DFT results

Formula	Space group	Case	Theory	Remark	Result
CuPdO2	Pmmm	-	r²SCAN	-	largest atomic magnetic moment 0.50 μB; saturation magnetic polarisation Js 0.00 T; magnitude of the spin polarization at the Fermi level 0.00 %; energy of the lowest non-ferromagnetic order relative to the ferromagnetic state -30 meV per magnetic atom
TiMoC2	I4_1/amd	-	PBEsol	-	density 7.01 g cm⁻³; energy above the convex hull of competing phases 115 meV atom⁻¹; total density of states (TDOS) at EF 0.46 per eV per atom
2H-CuScO2	P63/mmc	-	r²SCAN	-	bulk modulus 150 GPa
P2S3	P2_1	-	HSE06	-	computed bandgap energy 2.83 eV
Lu3BiIn4Te6Se2	R-3m	-	Meep, on r2SCAN with the gap of HSE06	-	wire grid polarizer contrast ratio at 365 nm 41.2 dB; WGP transmittance at 365 nm 61 %
As2Te2Se	C2/m	-	r2SCAN+D4	-	shear modulus G 15 GPa; elastic modulus 37 GPa
Ba3ZnTe2S3	P6_3/m	-	r2SCAN+rVV10	-	bulk modulus 29 GPa
SnV3O8	P1	-	r2SCAN+U	-	atomic volume 10.3 A^3/atom
SiPF7 (201) surface	Pmn2_1	-	r2SCAN+rVV10	-	surface energy σ 0.10 J/m2
MgHf3Co4Sb4	P-43m	-	r²SCAN	the magnetic order is undecided	largest atomic magnetic moment 0.35 μB; saturation magnetic polarisation Js 0.08 T; magnitude of the spin polarization at the Fermi level 57 %; energy of the lowest non-ferromagnetic order relative to the ferromagnetic state 6 meV per magnetic atom
ZnPt3O7	Pnma	-	r2SCAN+U	-	shear modulus G 47 GPa; elastic modulus 127 GPa
HfWRe2N6	Cmcm	(203) surface	r²SCAN	-	surface energy σ 2.47 J/m2
Na3CaFe2(PO4)3	C2/m	-	r2SCAN+U	-	magnetic moment per atom 0.00 μ_B/atom
Sc2Zr3Pt3	P6_3/mcm	-	r²SCAN	-	atomic volume 19.5 A^3/atom
ZnBe3Se4	P6_3mc	-	HSE06	-	computed smallest direct gap 3.72 eV; computed fundamental gap including spin–orbit effects 3.57 eV
ScCu7As	P4/nmm	spin-orbit: if heavy	r²SCAN	-	lowest principal value of ρe-ph at 300 K from r2SCAN with any correction for spin-orbit interaction 9.38 μΩ-cm; ρ_max/ρ_min over directions (r2SCAN, SOC-corrected where applicable) 2.71; phonon-limited resistivity at 77 K from the Ziman formula (r2SCAN, including any spin-orbit correction) 1.75 μΩ-cm; (1/ρ)(dρ/dT) of the phonon-limited resistivity at 300 K in r2SCAN with any SOC correction 0.366 % per K; r2SCAN Drude scattering time τ of electrons at 300 K, including any SOC correction 17.8 fs; ħω_p (r2SCAN, incl. any SOC correction) 4.81 eV